r2SCAN on r2SCAN+rVV10 geometries predicts that a Cl atom (bonded to S, and to Si of the surface; one of 2 alike) of intact adsorbed SOCl2 on bare Si(100) in the p(2×2) buckled-dimer reconstruction (surface coverage 0.85 nm⁻²) (remark: at best metastable, as a reacted form is lower; a bond of the surface opens) has a ground-state Bader charge of Cl of -0.58 e and a range (max − min) of Cl 2p3/2 shifts over like atoms in the initial-state approximation of 0.15 eV.
r2SCAN on r2SCAN+rVV10 geometries gives a Cl atom (bonded to Si; accepting an H bond from N) of intact adsorbed SiH2Cl2 on Si3N4 (amorphous, 4.3 NH2 + 4.3 NH per nm²) (surface coverage 0.86 nm⁻²) (remark: one small patch, and a learned potential made the glass; the surface is metastable, as it has a lower form) a ground-state Bader charge of Cl of -0.78 e, a Bader charge on core-ionised Cl, counting the hole's positive charge of 0.00 e and a screening electrons gained by the adsorbate with the core hole (Bader count, which overstates charge transfer) of 0.12.
r2SCAN on r2SCAN+rVV10 geometries gives a Cl atom (in ClMoO2; bonded to Mo) of reacted MoO2Cl2 (split into ClMo (on Mo), 2 × O (on Mo) and Cl (on Mo)) on clean Mo(110) (surface coverage 0.89 nm⁻²) (remark: other products may be lower) a ground-state Bader charge of Cl of -0.56 e.
r2SCAN on r2SCAN+rVV10 geometries gives a Cl atom (in ClF2; bonded to 2 F, and to O of the surface) of reacted ClF3 (split into ClF2HO (with OH from the slab, with no bond to the surface) and F (on Si)) on silanol-terminated SiO2 (α-cristobalite, (101) face) with 4.9 single ≡Si–OH sites per nm² (surface coverage 0.61 nm⁻²) (remark: other products may be lower) a ground-state Bader charge of Cl of 1.19 e.